Computed values

DD-RSH-CAM gives a K-for-Ti substitution in tetragonal barium titanate (remark: the perfect host is probably unstable at 0 K) a transition level ε(+1/-3) measured from the VBM of 1.54 eV and a transition level ε(+1/-3) measured down from the CBM of 2.78 eV. r²SCAN predicts that a Nb-for-In substitution in cubic indium phosphide (space group F-43m) (lowest-energy configuration for each charge state) has a transition level ε(+1/0) measured from the VBM of 0.46 eV, a d(E_T − E_V)/dp, +1/0 level of -8 meV/GPa and a pressure dependence of the (+1/0) level depth below E_C, d(E_C − E_T)/dP of 93 meV/GPa.